Calculated properties

C2In4SSn (space group P-6m2)
functional: WC
mean density of states in a window of roughly ±0.2 eV centred on EF: 0.250 states/eV per atom